Calculated properties

crystal  symmetry  functional  remark  E_f [eV/atom]
InLa2Zn  Pmm2  SOGGA  -  -0.38
CLa4S2  Cmmm  GGA-PBEsol  -  -1.30
CaCsP  P4/nmm  optB88-vdW  -  -1.06
Pd3Cu  I4/mmm  HSE  doubtful: it includes the strain energy of another functional's geometry  -0.12
IrPd  P-6m2  RPA@r2SCAN  doubtful: it includes the strain energy of another functional's geometry  0.15
ordered Cd0.25Hg0.25Zn0.5S  P-42m  SOGGA  -  -0.56
ordered In0.2Ga0.4Al0.4As  I-4m2  PET-MAD-S 1.6 (machine-learned potential)  -  -0.49
Br6InNaSr2  R3  r2SCAN+D3(BJ)-ATM  -  -2.09